Computed values

- Sr5Pb3 in I4/mmm, no. 139: GGA-PBE enthalpy of formation -0.33 eV atom⁻¹
- ordered Hf0.75Ti0.25N in Pm-3m, no. 221: LDA (remark: doubtful: it includes the strain energy of another functional's geometry) enthalpy of formation -2.12 eV atom⁻¹
- ordered Sn0.875Si0.125 in P-43m, no. 215: GGA-PBE enthalpy of formation 0.06 eV atom⁻¹
- HfCu2In in Fm-3m, no. 225: MS2 (remark: doubtful: it includes the strain energy of another functional's geometry) enthalpy of formation -0.25 eV atom⁻¹
- CaCu5 in P6/mmm, no. 191: GGA-PBEsol enthalpy of formation -0.10 eV atom⁻¹
- AlTaC2 in R-3m, no. 166: GGA-PBE enthalpy of formation -0.15 eV atom⁻¹
- ordered Mg0.5Cd0.5Se in R-3m, no. 166: GGA-PBEsol enthalpy of formation -0.84 eV atom⁻¹
- YTi3N4 in Pm-3m, no. 221: SCAN (remark: doubtful: it includes the strain energy of another functional's geometry) enthalpy of formation -1.74 eV atom⁻¹